DFT results

Cr2FeGaN (space group P4/mmm) by PBEsol+SOC => electronic density of states near the Fermi level (within about 0.2 eV) 0.884 states/eV per atom, maximum atom-resolved spin moment 1.253 μB, largest absolute orbital contribution to an atom's magnetic moment 0.063 μB
CoNiPd$_2$ (space group P$\bar{6}$m2, no. 187) by HSE06 => electronic density of states near the Fermi level (within about 0.2 eV) 0.436 states/eV per atom, spin polarisation of the electronic states near the Fermi level -41.53 %, maximum atom-resolved spin moment 2.458 μB
MnPd$_2$Al$_4$ (space group R$\bar{3}$m, no. 166) by LDA => electronic density of states near the Fermi level (within about 0.2 eV) 0.643 states/eV per atom, spin polarisation of the electronic states near the Fermi level -67.11 %, maximum atom-resolved spin moment 1.770 μB, magnetocrystalline anisotropy energy E$_{MCA}$ (positive favors an easy axis) -0.014 meV per atom, magnetocrystalline anisotropy constant K (K > 0 for an easy axis) -0.155 MJ/m³, element-resolved orbital moment for the most magnetic element 0.050 μB
USbS (space group P4/nmm, no. 129) by LDA => electronic density of states near the Fermi level (within about 0.2 eV) 1.891 states/eV per atom, spin polarisation of the electronic states near the Fermi level 80.19 %, maximum atom-resolved spin moment 1.996 μB
Pd$_2$PtC$_2$ (space group C2, no. 5), constrained to the Pd$_2$PtB$_2$ lattice by HSE06 => electronic density of states near the Fermi level (within about 0.2 eV) 0.255 states/eV per atom
Au$_7$Cu (space group I4/mmm, no. 139) by PBEsol (remark: doubtful) => electronic density of states near the Fermi level (within about 0.2 eV) 0.262 states/eV per atom
Ge$_3$Se$_4$ (space group C2/m, no. 12), (010) in-plane biaxial strain of -1.6% by LDA => electronic density of states near the Fermi level (within about 0.2 eV) 0.368 states/eV per atom
Sc$_5$Pt$_4$Sn (space group P4/mmm, no. 123), +1.6% strain applied along the [100] axis by PBEsol => electronic density of states near the Fermi level (within about 0.2 eV) 0.651 states/eV per atom
CaMgCu2Sb2 (space group P-3m1) by LDA => electronic density of states near the Fermi level (within about 0.2 eV) 0.107 states/eV per atom
AgPtCuAl$_5$ (space group P4mm, no. 99) by TM => electronic density of states near the Fermi level (within about 0.2 eV) 0.299 states/eV per atom
Lu$_2$RuIr (space group Fm$\bar{3}$m, no. 225) by r²SCAN => electronic density of states near the Fermi level (within about 0.2 eV) 0.405 states/eV per atom, mean Fermi speed 8.566 10⁵ m/s, Poisson's ratio (Voigt–Reuss–Hill average) 0.293, polycrystalline longitudinal elastic wave velocity v$_l$ 4.100 km/s, polycrystalline shear wave velocity 2.219 km/s, θ$_D$ from the mean sound velocity 279.7 K
Mg$_4$IrAuIn$_2$ (space group P$\bar{6}$m2, no. 187) by r²SCAN => electronic density of states near the Fermi level (within about 0.2 eV) 0.344 states/eV per atom, VRH shear modulus G 32.40 GPa, Young's modulus E in the Hill approximation 85.90 GPa, single-crystal elastic constant C11 147.7 GPa, single-crystal elastic constant C12 95.87 GPa, single-crystal elastic constant C13 38.09 GPa